Simulation summary

Q: What does r²SCAN give for the (11-22) face of hexagonal Nb2Fe3Al (space group P63/mmc, no. 194)?
A: The workfunction is 4.14 eV.

Q: What does r2SCAN+rVV10 give for the (131) face of monoclinic K5Ti6Te12 (space group Pm, no. 6)?
A: The surface energy is 0.35 J/m².

Q: What does r2SCAN+rVV10 give for orthorhombic AgGaNb2S5 (space group Pmn21, no. 31)?
A: The volume is 18.9 A^3/atom.

Task: estimate the r2SCAN+rVV10 result for orthorhombic ScS2 (space group Immm, no. 71).
Answer: volume 19.1 A^3/atom

Task: estimate the r2SCAN+U result for HfTi3O5 (space group Cm).
Answer: largest atom-resolved magnetic moment 0.89 Bohr magnetons and saturation magnetic polarisation Js 0.05 T

Task: estimate the r2SCAN+rVV10 result for tetragonal AgZn2FeTe4 (space group I-42m, no. 121).
Answer: theoretical direct band gap 0.62 eV

Task: estimate the r2SCAN+rVV10 result for trigonal Si3BP5 (space group P-3m1, no. 164).
Answer: density 2.53 g/cm³, decomposition energy (negative if stable) 84 meV per atom, cohesive energy per atom 4.44 eV/atom and Fermi-level density of states 0.06 per eV per atom

Q: What does r2SCAN+rVV10 give for orthorhombic MgB2C2 (space group Pbcn, no. 60)?
A: The formation energy from the elements is -0.20 eV/atom.

Q: What does r2SCAN+rVV10 give for monoclinic Y2NiSnSe6 (space group P21/c, no. 14)?
A: The theoretical direct band gap is 0.70 eV.

Task: estimate the r²SCAN result for rhombohedral AlNb3O6 (space group R-3c, no. 167).
Answer: formation energy from the elements -2.71 eV/atom

Task: estimate the r²SCAN result for La4Sn2O (space group I4/mmm).
Answer: magnetic moment 0.21 μB per atom

Task: estimate the r2SCAN+rVV10 result for monoclinic Y2Sc2ZrP3 (space group P21/c, no. 14) (remark: the magnetic order is undecided).
Answer: largest atom-resolved magnetic moment 0.11 Bohr magnetons, saturation magnetic polarisation Js 0.03 T, modulus of the electron spin polarization P(EF) 5 % and lowest energy among non-FM spin configurations, referenced to FM 1 meV per magnetic atom

Task: estimate the r²SCAN result for trigonal MgThN2 (space group P3m1, no. 156).
Answer: volume 16.2 A^3/atom

Q: What does r²SCAN give for Pd2HfO5 (space group P2/m)?
A: The magnetic moment is 0.00 μB per atom.

Task: estimate the r2SCAN+rVV10 result for cubic Ga4BiAs3 (space group P-43m, no. 215).
Answer: magnetic moment 0.00 μB per atom

Task: estimate the r2SCAN+rVV10 result for TiGeNbTe4 (space group P-1).
Answer: largest atom-resolved magnetic moment 0.29 Bohr magnetons, saturation magnetic polarisation Js 0.00 T, modulus of the electron spin polarization P(EF) 0.00 % and lowest energy among non-FM spin configurations, referenced to FM -5 meV per magnetic atom

Q: What does r²SCAN give for the (010) face of orthorhombic CrFe2P3 (space group Pnma, no. 62)?
A: The surface energy is 1.48 J/m².

Experiment gives Sc2Te3 (phase not stated) a density of 5.29 g/cm³ and a cohesive energy of 4.38 eV per atom (heats of formation).
Task: estimate the r2SCAN+rVV10 result for monoclinic Sc2Te3 (space group C2/m, no. 12).
Answer: density 5.29 g/cm³ and cohesive energy per atom 4.63 eV/atom

Q: What does r²SCAN give for cubic ScPdAs (space group F-43m, no. 216)?
A: The shear modulus μ is 43 GPa and the elastic modulus is 114 GPa.

Q: What does r2SCAN+rVV10 give for trigonal La4AsO2 (space group P3, no. 143) (remark: the magnetic order is undecided)?
A: The magnetic moment is 0.05 μB per atom.

Q: What does HSE give for TlMg2OsO6 (space group P1)?
A: The volume is 11.9 A^3/atom.

Q: What does r2SCAN+U give for Ca3MnAsF5 (space group P63mc)?
A: The density is 3.57 g/cm³ and the decomposition energy (negative if stable) is 83 meV per atom.

Task: estimate the r2SCAN+rVV10 result for rhombohedral B2O2S (space group R-3c, no. 167).
Answer: formation energy from the elements -1.81 eV/atom

Task: estimate the r2SCAN+rVV10 result for YMn2P2 (space group I4/mmm).
Answer: volume 15.4 A^3/atom

Task: estimate the r2SCAN+U result for orthorhombic MgNiRuO4 (space group Imma, no. 74).
Answer: magnetic moment 0.00 μB per atom

Task: estimate the r2SCAN+rVV10 result for Nb2OS2 (space group I4/mmm).
Answer: largest atom-resolved magnetic moment 0.48 Bohr magnetons, saturation magnetic polarisation Js 0.00 T, modulus of the electron spin polarization P(EF) 0.00 % and lowest energy among non-FM spin configurations, referenced to FM -31 meV per magnetic atom

Task: estimate the r2SCAN+D4 result for the (001) face of orthorhombic Zr3As2Se4 (space group Immm, no. 71).
Answer: surface energy 0.39 J/m²

Q: What does r²SCAN give for orthorhombic Ni2TaSi (space group Cmcm, no. 63)?
A: The magnetic moment is 0.00 μB per atom.

Q: What does r2SCAN+rVV10 give for monoclinic La2FeRhTe6 (space group P21/c, no. 14)?
A: The formation energy from the elements is -1.03 eV/atom.

In the lab, LiNiO2 (rhombohedral CsCl2I type, R-3m) shows a density of 4.81 g/cm³.
Q: What does r2SCAN+U give for monoclinic LiNiO2 (space group C2/m, no. 12)?
A: The density is 4.84 g/cm³.

Q: What does r²SCAN give for half-Heusler LaAuPb?
A: The magnetic moment is 0.00 μB per atom.

Q: What does r2SCAN+U+rVV10 give for monoclinic FeSeF7 (space group P21/c, no. 14)?
A: The formation energy from the elements is -2.15 eV/atom.